Calculated properties

β-ZrF$_{4}$(100) surface, reaction Zr* + 4 F* + NH3(g) → Zr vacancy + ZrF4(NH3)(g) at a top Zr atom (originally bonded to 6 F), in-plane supercell area: 1.54 nm2 by HSE06-D3(BJ)//r2SCAN+rVV10 (remark: not checked against measurements) => energy change of the overall reaction per etched atom 2.10 eV
reaction Sc(C2H5)Cp2* + H* → ScCp2* + C2H6* on Al/Sc-terminated Al3Sc(111) by rev-vdW-DF2 => Sc-C bond length in the transition state (breaking bond) 2.44 angstrom, C–H distance in the transition state, forming bond 1.81 angstrom, magnitude of the TS imaginary frequency with the slab atoms held fixed 408 cm^-1, Bader charge on the adsorbate in the transition state (net) -0.62 e, ZPE(TS) − ZPE(reactant state) -0.04 eV
unimolecular decomposition of ZrF$_{2}$Cl(g) to ZrFCl(g) and F(g) by B2GP-PLYP-D3(BJ)//ωB97X-D3(BJ) (remark: not checked against measurements) => D_0 6.90 eV
monoclinic HfO$_{2}$, Ti interstitial, charge +3, spin 1/2, about C1 symmetry, nucleus: Hf with 7 O at 2.00 to 2.29 Å, 3.17 Å from the atom with the most spin by HSE06 (remark: hardly checked against measurements for such a metal; the isotropic part lacks core polarization) => ¹⁷⁷Hf principal hyperfine coupling constant (smallest in magnitude) 10.0 MHz, ¹⁷⁷Hf A-tensor eigenvalue of intermediate magnitude 10.5 MHz, ¹⁷⁷Hf principal hyperfine coupling constant (largest in magnitude) 11.4 MHz
ferroelectric LiNbO3 in R3c, interstitial Si by HSE06 (remark: the guest may have taken a host atom's site; this charge state isn't settled) => Si–O nearest-neighbour bond length for charge +4 1.79 angstrom
Ni replacing Si at the Σ11 (113)[1$\bar{1}$0] STGB in fluorite-structure CoSi$_{2}$, one solute per 0.94 nm² of boundary area by RPBE (remark: not checked against measurements; the fracture surfaces are metastable) => Rice-Wang change in cleavage work per impurity atom (negative when embrittling), impurity at its minimum-energy site on either cleaved surface -0.23 eV
the gas-phase reaction SiMe3(OMe) + H2O → SiMe2(OH)(OMe) + CH4 by transition-state theory on CCSD(T)//PBE0-D3(BJ) (remark: not checked against measurements; the barrier from the reactants' complex may be much higher) => base-10 logarithm of the per-molecule reaction rate in s⁻¹ at 200 °C and p(co-reactant) = 100 Pa -18.8, base-10 logarithm of the per-molecule reaction rate in s⁻¹ at 300 °C and p(co-reactant) = 100 Pa -15.1, base-10 logarithm of the per-molecule reaction rate in s⁻¹ at 400 °C and p(co-reactant) = 100 Pa -12.6
B solute at the fcc Rh Σ7 (321)[$\bar{1}$11] STGB, interstitial segregant, 3.7 atoms/nm² of boundary by r²SCAN => min. B-Rh interatomic distance, d$_{min}$ 2.16 angstrom, net atomic charge of the B solute from Bader analysis 0.12 e, solute-induced expansion normal to the boundary (relative to the clean boundary) 0.13 angstrom
lone copper (Cu) atom on free-standing pristine monolayer h-BN, lattice stretched 2% in both in-plane directions by HSE06+rVV10 on r2SCAN+rVV10 geometries (remark: not checked against measurements) => through-sheet diffusion barrier from where the atom lands 6.62 eV
gaseous SiMe3(OEt), name: ethoxytrimethylsilane by binary-encounter-Bethe (BEB) theory on Hartree-Fock orbitals with an ωB97M-V threshold (remark: not checked against measurements) => total EI cross section (10 eV) 0.0372 Å², total EI cross section (12 eV) 0.336 Å², total EI cross section (15 eV) 1.50 Å², total EI cross section (20 eV) 5.61 Å², total EI cross section (30 eV) 11.8 Å², total EI cross section (50 eV) 17.1 Å²
Si0.5Ge0.5(100)-(2×1), with one F on each dimer atom, etch step (*Si)SiF3 + *Ge-F → *Si + *Ge + SiF4(g) (SiF4 leaving, with a neighbour's F; once the site has reacted with 2 F2), at a site where one Si atom starts bonded to F at 1.56, F at 1.59, F at 1.60, Si at 2.34 Å, 1.22 nm² cell by RPBE//r2SCAN+rVV10 (remark: r2SCAN+rVV10 missed its lab check on barriers; one random arrangement of the alloy) => E$_{act}$ 0.57 eV, E$_{a}$,rev (from an intermediate) 1.51 eV
initially bare amorphous InGaZnO4, after adsorbing 1.7 HF per nm², reaction HF(g) → HF(surface, split or whole), 1.16 nm² cell by HSE06//r2SCAN+rVV10 (remark: not checked against measurements; a rebuilt layer, which a real surface needn't reach; one patch of a glass that a learned potential made) => mean reaction energy between zero coverage and this coverage -1.64 eV, mean reaction energy between 0.9 nm⁻² and this coverage -1.77 eV